Calculated properties

PTaC<sub>2</sub> (11-20) in R3m, No. 160, 6.1 Å film
functional: r2SCAN+SOC
VBM depth below vacuum: 4.05 eV

SiO<sub>2</sub> (110) in I-4, No. 82, 18.8 Å film
functional: PBE+D3(BJ)
VBM depth below vacuum: 8.12 eV
measured: SiO2 (amorphous): ionisation energy = 9.4 eV

MgSnS<sub>2</sub> (110) in P4/mmm, No. 123, 5.6 Å film
functional: LDA
VBM depth below vacuum: 4.30 eV

Pb2SnSe3 in I4/mmm, (100) surface, 4.3 Å film
functional: LDA
VBM depth below vacuum: 5.02 eV

AlN in F-43m, (110) surface, 18.6 Å film
functional: HSE06
VBM depth below vacuum: 6.37 eV
measured: AlN (P63mc): ionisation energy = 9.5 eV (air-exposed epitaxial film, unchanged after sputter and anneal, synchrotron ARUPS)

SnPtS<sub>2</sub>Se<sub>2</sub> in Pm, No. 6, freestanding sheet, 1 layer
functional: HSE06@PBE
remark: doubtful
VBM depth below vacuum: 6.37 eV

HfSSe, freestanding sheet
functional: HSE06
remark: doubtful
VBM depth below vacuum: 6.39 eV

BN in P-6m2, No. 187, freestanding sheet, 3 layers
functional: HSE06
VBM depth below vacuum: 6.59 eV